First-principles data

| Compound | Case | Method | Remark | Result |
|---|---|---|---|---|
| the aqueous cleavage of the Si-F bond of Si(SiH3)3-F (a cluster model of silicon after a halogen's etch) by HO2⁻ (keeping its O-O bond) | 3 further explicit waters, etchant at 1 mol/L, associative path | DLPNO-CCSD(T)/CBS//B3LYP-D4 plus ωB97M-V/SMD solvation | this method missed its lab check; the change with temperature is unreliable | log10 of the Eyring rate per bond in s⁻¹ (80 °C, 1 mol/L of etchant) 5.4 |
| the aqueous cleavage of the Si-O bond of Si(CH3)3-OSi(CH3)3 by acid hydrolysis with H3O⁺ | 3 further explicit waters, etchant at 1 mol/L, direct path with no adduct | ωB97M-V/C-PCM//B3LYP-D4 | this method missed its lab check; the change with temperature is unreliable; a structure keeps a stray imaginary mode; probably too high, as the hydronium must stay beside the bond | log10 of the Eyring rate per bond in s⁻¹ (80 °C, 1 mol/L of etchant) -1.3; log10 of the Eyring rate per bond in s⁻¹ (160 °C, 1 mol/L of etchant) -0.2 |
| breaking of the Si-N bond by H₂PO₄⁻(aq) in SiN_x modeled as the cluster Si(NHSiH₃)₂(OH)-NHSiH₃ | 3 additional explicit H₂O, etchant at 1 mol L⁻¹, associative reaction path | r2SCAN-D4/SMD//B3LYP-D4 | this method missed its lab check; the change with temperature is unreliable; ωB97M-V's Si-N barriers are far below those from measured etch rates | log10 of the Eyring rate per bond in s⁻¹ (80 °C, 1 mol/L of etchant) 4.4; log10 of the Eyring rate per bond in s⁻¹ (160 °C, 1 mol/L of etchant) 4.0 |
| the aqueous cleavage of the Si-O bond of Si(C3H7)(OH)2-OSiH3 (a cluster model of a low-k film or a silane's monolayer) by acid hydrolysis with H3O⁺ | 3 further explicit waters, etchant at 1 mol/L, associative path | PBE0-D3(BJ)/SMD//B3LYP-D4 | this method missed its lab check; the change with temperature is unreliable; probably too high, as the hydronium must stay beside the bond | log10 of the Eyring rate per bond in s⁻¹ (80 °C, 1 mol/L of etchant) -2.2; log10 of the Eyring rate per bond in s⁻¹ (160 °C, 1 mol/L of etchant) -1.2 |
| aqueous cleavage of the Si-H bond of Si(AsH2)(SiH3)(OH)-H (a cluster model of silicon with arsenic) by F⁻ | 3 additional explicit H₂O, etchant at 1 mol L⁻¹, associative reaction path | PBE0-D3(BJ)/SMD//B3LYP-D4 | this method missed its lab check; the change with temperature is unreliable | log10 of the Eyring rate per bond in s⁻¹ (80 °C, 1 mol/L of etchant) -1.5 |
| combined attack of HF(aq) and H₃O⁺(aq) that cleaves the Si–N bond in silicon nitride modeled as the cluster Si(NH₂)F₂-N(SiH₃)₂ | with 3 extra water molecules treated explicitly, 1 mol L⁻¹ preassembled etchant, via an associative pathway | r2SCAN-D4/SMD//B3LYP-D4 | this method missed its lab check; the change with temperature is unreliable; probably overstates the barrier, as another protonated group would leave first; ωB97M-V's Si-N barriers are far below those from measured etch rates | log10 of the Eyring rate per bond in s⁻¹ (80 °C, 1 mol/L of preassociated etchant) 8.3 |
| reaction in which HF, acting with HCl, splits the Si–O bond of Si(CH₃)₃–OSiH₃ (a cluster model of a low-dielectric-constant organosilicate) in water | with 3 extra waters treated explicitly, 1 mol L⁻¹ preassembled etchant, direct pathway involving no adduct | PBE0-D3(BJ)/SMD//B3LYP-D4 | this method missed its lab check; the change with temperature is unreliable | log10 of the Eyring rate per bond in s⁻¹ (80 °C, 1 mol/L of preassociated etchant) -1.5 |
| the aqueous cleavage of the Si-O bond of SiH(OH)2-OSiH3 (a cluster model of hydrogen silsesquioxane) by H3PO4 | 3 further explicit waters, etchant at 1 mol/L, associative path | PBE0-D3(BJ)/SMD//B3LYP-D4 | this method missed its lab check; the change with temperature is unreliable | log10 of the Eyring rate per bond in s⁻¹ (80 °C, 1 mol/L of etchant) 1.3; log10 of the Eyring rate per bond in s⁻¹ (160 °C, 1 mol/L of etchant) 1.7 |
| water-induced Si–O bond rupture facilitated by aqueous H₃PO₄ in the organosilicate low-k model compound Si(CH₃)(OH)₂-OSiH₃ | 3 additional explicit H₂O, etchant at 1 mol L⁻¹, associative reaction path | r2SCAN-D4/SMD//B3LYP-D4 | this method missed its lab check; the change with temperature is unreliable | log10 of the Eyring rate per bond in s⁻¹ (80 °C, 1 mol/L of etchant) -1.8; log10 of the Eyring rate per bond in s⁻¹ (160 °C, 1 mol/L of etchant) -0.8 |
| Si–C bond-breaking reaction between H2O and the organosilicate low-k model compound Si(OSiH₃)(OH)₂-CH₃ in the aqueous phase | in neat water with 3 additional explicit waters, associative route | DLPNO-CCSD(T)/CBS//B3LYP-D4 plus ωB97M-V/SMD solvation | this method missed its lab check; the change with temperature is unreliable; a lower path may exist | log10 of the Eyring rate per bond in s⁻¹ (80 °C, in pure water) -19.9; log10 of the Eyring rate per bond in s⁻¹ (160 °C, in pure water) -15.6 |
| wet-etch step in which aqueous OH⁻ breaks the Si-O bond of the SiO₂ cluster model Si(OSiH₃)₂Cl-OSiH₃ | 3 additional explicit H₂O, etchant at 1 mol L⁻¹, associative reaction path | r2SCAN-D4/SMD//B3LYP-D4 | this method missed its lab check; the change with temperature is unreliable | log10 of the Eyring rate per bond in s⁻¹ (80 °C, 1 mol/L of etchant) 2.5 |
| the aqueous cleavage of the Si-N bond of Si(NHSiH3)(NH2)2-NH2 (a cluster model of silicon nitride) by HF | 3 further explicit waters, etchant at 1 mol/L, associative path | DLPNO-CCSD(T)/CBS//B3LYP-D4 plus ωB97M-V/SMD solvation | this method missed its lab check; the change with temperature is unreliable; ωB97M-V's Si-N barriers are far below those from measured etch rates | log10 of the Eyring rate per bond in s⁻¹ (80 °C, 1 mol/L of etchant) 9.3 |